Calculated properties

Compound	Symmetry	Method	Band gap by QSGW with the vertex [eV]	Least direct gap by QSGW with the vertex [eV]
BiGeTe3	P-31m	QSGW with the vertex	0.54	0.59